| formula | space group | system | method | valence band maximum below the vacuum level [eV] | expt. |
|---|---|---|---|---|---|
| Cu2CdSnSe2S2 | Fmm2 | (010) surface, ending in S over 2 Cu, from the bulk band edges | r2SCAN meta-GGA | 5.7 | - |
| tetragonal magnesium cadmium tin arsenide MgCdSn₂As₄ | I-4, No. 82 | (110) facet, MgSnAs₂-terminated, with CdSnAs₂ beneath, from the bulk band edges | r²SCAN+rVV10 | 5.2 | - |
| monoclinic strontium copper zirconium selenide Sr₂Cu₂ZrSe₅ | C2/m, No. 12 | (20-1) facet, terminated by half a plane of ZrSe₂, with Cu beneath, from the bulk band edges | r2SCAN meta-GGA | 5.3 | - |
| cubic manganese niobium fluoride MnNbF₆ | Fm-3m, No. 225 | (100) facet, F-terminated, with MnNbF₄ beneath, from the bulk band edges | HSE06 hybrid DFT | 5.8 | - |
| tetragonal Li₂SrGeS₄ | I-42m, No. 121 | (100) facet, terminated by 2 S, with Li₂SrGe beneath, from the bulk band edges | r2SCAN meta-GGA | 6.8 | - |
| monoclinic tungsten trioxide (WO₃) | P2₁/c, No. 14 | (010) facet, W-terminated, with O beneath, from the bulk band edges | r2SCAN meta-GGA | 8.7 | - |
| orthorhombic sodium titanium chloride Na₂TiCl₄ | Pbam, No. 55 | (110) facet, Na-terminated, with Cl beneath, from the bulk band edges | HSE06 hybrid DFT | 4.4 | - |
| triclinic yttrium vanadium oxide Y₂V₂O₇ | P-1, No. 2 | (010) facet, O-terminated, with YO beneath, from the bulk band edges | HSE06 hybrid DFT | 4.4 | - |
| hexagonal Ba₁₂Cl₅F₁₉ | P-62m, No. 189 | (10-10) facet, Cl-terminated, with Ba beneath, from the bulk band edges | HSE06 hybrid DFT | 7.5 | - |
| ZnS | P63mc | (10-10) surface, ending in Zn5S5 over Zn6S6, from the bulk band edges | r2SCAN meta-GGA | 6.5 | ZnS (phase not stated): ionisation energy = 7.5 eV (photothreshold) |
| wurtzite aluminum phosphide | P6₃mc, No. 186 | (21-30) facet, AlP-terminated, with AlP beneath, from the bulk band edges | r2SCAN meta-GGA | 5.8 | - |
| orthorhombic strontium indium selenide SrIn₂Se₄ | Fddd, No. 70 | (011) facet, terminated by 4 Se, with In, In and Sr beneath, from the bulk band edges | HSE06 hybrid DFT | 6.5 | - |